Simulation summary

* Cr2VBO6 in Pna21, element: B: r²SCAN, with a core hole average B 1s binding energy (core-hole method) 191.75 eV, span of 1s XPS binding energies over all boron sites 0.00 eV